First-principles data

LAK on r2SCAN geometries predicts that an In atom (neighbours O at 2.16, 2.17, 2.19 and 2.28 Å; H at 1.76 Å; nearest metal Zn at 3.07 Å; 1.76 Å from the defect) at interstitial H (charge -1; as H on metal; nearest metals In at 1.8 Å, Zn at 2.1 Å, In at 2.8 Å, Ga at 3.1 Å and Zn at 3.3 Å) in InGaZnO₄ quenched into the amorphous state at 270 K ps⁻¹ (remark: such values missed their lab check, which had only other elements; a learned potential made the glass; usually not the lowest form at this charge; includes a lasting rearrangement of the glass) has a quadrupole coupling C_Q of ¹¹⁵In of -348 MHz and a field-gradient asymmetry η of 0.68. r2SCAN predicts that an In atom (bonded to 6 O; to 5 O without the defect; 3.82 Å from the defect) at an O vacancy holding one H (charge -1; as H on metal; the missing O was bonded to 1 In, 1 Ga and 1 Zn; nearest metals Zn at 1.9 Å, In at 2.2 Å, Ga at 2.4 Å, Ga at 3.0 Å and Ga at 3.4 Å) in amorphous InGaZnO_x (In/Ga/Zn molar ratio 2/1/1) (remark: such values missed their lab check, which had only other elements; a learned potential made the glass; metals trap two of the electrons, and in HSE06 such forms are almost never as stable as charge +1; includes a lasting rearrangement of the glass) has a quadrupole coupling C_Q of ¹¹⁵In of 258 MHz and a field-gradient asymmetry η of 0.49. r2SCAN predicts that an In atom (bonded to 6 O at 2.15 to 2.26 Å) in amorphous In-Ga-Zn oxide (In:Ga:Zn = 10:1:1) (defect-free, quenched sample 3) (remark: such values missed their lab check, which had only other elements; a learned potential made the glass) has a quadrupole coupling C_Q of ¹¹⁵In of -132 MHz and a field-gradient asymmetry η of 0.86. r2SCAN gives an In atom (bonded to 5 O at 2.06 to 2.28 Å) in amorphous In-Ga oxide (In:Ga = 3:1) (defect-free, quenched sample 3) (remark: such values missed their lab check, which had only other elements; a learned potential made the glass) a quadrupole coupling C_Q of ¹¹⁵In of -234 MHz and a field-gradient asymmetry η of 0.51.